Calculated properties

amorphous SiO2 with 4.1 OH/nm², band of the Si-O stretch of O bonded to Hf and Si (mixed with the Si-O stretch of OH bonded to Si; antisymmetric Hf-O stretch of O bonded to Hf and Si; the lower in wavenumber of 2 such; one mode per cell) at the reacting site after the step O-H* + O-HfBr3* → (O)2HfBr2* + HBr (earlier: HfBr4 binds at O-H and loses Br as HBr), lateral cell size 1.5 nm² by r2SCAN+rVV10 (remark: such values missed their lab check in r2SCAN+rVV10; one small patch, and a learned potential made the glass; the product may have lower forms) → vibrational frequency in the harmonic approximation 987 cm⁻¹